Task: estimate the r2SCAN+rVV10 result for the ligand transfer F* + BF2Cl → Cl* + BF3, which hands Cl to a top Li atom (originally bonded to 5 F) on LiF (100) (1.18 nm² cell) (remark: the saddle may be that of another motion).
Answer: interatomic Cl-Li distance in the activated complex (bond made by the reaction) 2.53 Å, interatomic B-F distance in the activated complex (bond made by the reaction) 1.36 Å, B-Cl separation at the saddle point (bond broken in the reaction) 3.66 Å, length of the shortest of 5 scissile F-Li bonds in the transition-state geometry 2.28 Å, F–Li separation at the saddle point (longest of 5 bonds broken in the reaction) 2.91 Å and lower bound for the TS imaginary mode (magnitude) 107 1/cm